First-principles data

K2PdBr4 in P4/mmm, Se substituting for Br, 1 in 16 by PBEsol → net spin moment of the cell 1 μB, largest spin moment on one atom 0.381 μB
ReSSe in R3m, atomically thin sheet, 3 monolayers by PBE+D3(BJ) → mean distance to the nearest neighbour 2.440 Å, height between the outermost atoms 16.18 Å, mean spacing of the layers 6.386 Å
magnesium cadmium fluoride (MgCdF4) in Cmmm by PBEsol → volume 13.1 Å³/atom
In2Ga2PSb3 in R3m, Pb substituting for Ga (next to 3 P and 1 Sb), 12.5% Pb by PBEsol → density of states within about 0.4 eV of the Fermi level 0.161 states/eV per atom
Cd5S2SeTe2 in Cm, I substituting for S (site 2 of 2), 1 in 6 by LDA (remark: doubtful: it includes the strain energy of another functional's geometry) → substitution energy 0.70 eV
BiSc2SbSe2Te4 in Pm by PBEsol (remark: doubtful: it includes the strain energy of another functional's geometry) → energy of mixing from BiSb3Se2Te4 and BiSc3Se2Te4 in the P1 structure 19.06 meV/atom
Zn5Se4Te in R3m by LDA → calculated band gap 0.42 eV
MoSSe, atomically thin sheet by optB86b-vdW (remark: doubtful) → electron affinity 3.90 eV
SiO2 in P1, neutral O vacancy (site 1 of 8), 24 atoms per supercell by PBEsol → mean outward shift of the defect site's first shell of neighbours -0.158 Å, largest shift of a host atom 0.291 Å
In3GaTe4 in I-42m, (100) surface, 12.4 Å film by PBEsol → electron affinity 4.62 eV
rock-salt TiN in Fm-3m, (001) surface, 14.7 Å film by PBEsol → work function 2.92 eV; vs expt.: TiN (Fm-3m): work function 4.7 eV
scandium aluminum nitride (ScAlN2) in R3m, (11-20)-oriented surface, 6.6 Å thick by HSE06 → calculated smallest direct gap 2.984 eV